First-principles data

Calculations on an O atom (bonded to 1 Ga and 3 Zn; to 1 Ga and 2 Zn without the defect; 3.43 Å from the defect) at an O vacancy (charge +2; the missing O was bonded to 1 In, 1 Ga and 1 Zn; nearest metals Zn at 2.4 Å, In at 2.5 Å, Ga at 2.8 Å, Zn at 3.1 Å and Zn at 3.3 Å) in amorphous 1:3:2 indium-gallium-zinc oxide with r²SCAN (remark: such values missed their lab check; a learned potential made the glass) yield a quadrupole coupling C_Q of ¹⁷O of -2.66 MHz and a field-gradient asymmetry η of 0.49.
Calculations on interstitial osmium in c-Si (charge +1, spin 1/2, about D2d symmetry, nucleus: Si with 4 Si at 2.33 to 2.36 Å, 4.79 Å from the atom with the most spin, mean of 4 alike) with DD-PBE0 on HSE06 geometries (remark: sensitive to the k-mesh) yield a net spin on the atom (in its Voronoi cell) of 0.003 electrons.
With r²SCAN, we obtain for Ni-terminated δ-Ni2Si(001) with a flat, clean surface (as-cut d12 = 0.38 Å, second layer (Si), 1x1 surface unit cell) (remark: not checked against measurements) a fraction of electrons reflected into another band of 0.23.
With PBE0-D4//rev-vdW-DF2, we obtain for the sublimation Ta2(NEt2)4Cl6(s) → Ta2(NEt2)4Cl6(g) (P1̄ molecular crystal with 2 formula units in the primitive unit cell) (remark: the same calculation in rev-vdW-DF2 missed its lab check on differences between like compounds) a static sublimation energy (no vibrations) of 149.6 kJ/mol, a sublimation enthalpy at 298 K (estimated as the static energy minus 2RT) of 144.6 kJ/mol and a D4 dispersion part of the static sublimation energy of 159.0 kJ/mol.
Calculations on the complex formed by a nitrogen-on-oxygen substitution and a nitrogen-on-oxygen substitution in monoclinic HfO₂ (charge +1, spin 1/2, on the O site with 3 Hf at a mean 2.08 Å and the O site with 3 Hf at a mean 2.08 Å, about C1 symmetry, nucleus: Hf with 6 O at 2.05 to 2.25 Å and 1 N at 2.19 Å, 2.19 Å from the atom with the most spin) with HSE (remark: the isotropic part lacks core polarization) yield a principal ¹⁷⁷Hf hyperfine value (smallest in size) of -9.05 MHz, a principal ¹⁷⁷Hf hyperfine value (middle in size) of -10.8 MHz and a principal ¹⁷⁷Hf hyperfine value (largest in size) of -11.9 MHz.
Calculations on the reaction CH₂C(O)CHCO* + O* → CHC(O)CHCO* + OH* on the Ru(101̄1) surface with rev-vdW-DF2 yield a C-H distance in the transition state (breaking bond) of 1.53 Å, a H-O distance in the transition state (forming bond) of 1.16 Å, a magnitude of the transition state's imaginary frequency (rigid slab) of 1212 cm-1, a net Bader charge on the adsorbate in the transition state of -2.01 e and a zero-point correction to the forward barrier of -0.17 eV.
With LAK, we obtain for Zr₂CuSi₄ (Cmcm) (crystal structure from r2SCAN, cell edges c, a, b in order of increasing length) a ballistic conductance per area (across the (111) plane) of 0.339 ×10¹⁵ S/m².
With PBEsol on rescaled RPBE geometries, we obtain for Co (P6₃/mmc) (FM) a magnetic moment of 1.6 μB per atom. In the lab, Co (phase not stated) shows a saturation moment per atom of 1.72 μB (saturation moment).